Computed values

When a dilute Cr solute in TaMoN [P4/nmm] is calculated with r²SCAN (remark: it replaces Ta), the heat of solution at saturation is 0.36 eV, the change of volume is -2.5 Å³ per solute atom and the solute moment is 2.2 μB.

We ran r²SCAN on P as a dilute alloying solute in Y3Ge4 [Cmcm, No. 63] (remark: it replaces Ge) and found that its heat of solution at saturation is 0.73 eV and its change of volume is -3.7 Å³ per solute atom.

We ran r²SCAN on As as a dilute alloying solute in Zr3GaC2 [P6_3/mmc, No. 194] (remark: it replaces Ga) and found that its heat of solution at saturation is -0.22 eV and its change of volume is -3.3 Å³ per solute atom.

We ran r²SCAN on Al as a dilute alloying solute in erbium phosphide [Fm-3m, No. 225] (remark: it replaces Er) and found that its heat of solution at saturation is 1.83 eV and its change of volume is -9.7 Å³ per solute atom.